Calculated properties

Ag5As [#155] | SevenNet-l3i5 (machine-learned potential) | elastic constant C44 11.28 GPa
PbTlBr3 [#221] | r2SCAN | elastic constant C44 2.65 GPa | Poisson's ratio (Hill average) 0.349
SnPbGe2 [R3m] | PET-OMat-S (machine-learned potential) | elastic constant C44 19.82 GPa
rock-salt ScSe [Fm-3m] | PBE | elastic constant C44 21.60 GPa | Drude plasma energy (mean over directions) 5.849 eV | resistivity times mean free path, ρλ (mean over directions) 9.565 10⁻¹⁶ Ω m² | Poisson's ratio (Hill average) 0.296 | longitudinal speed of sound in a polycrystal 5.176 km/s | transverse speed of sound in a polycrystal 2.787 km/s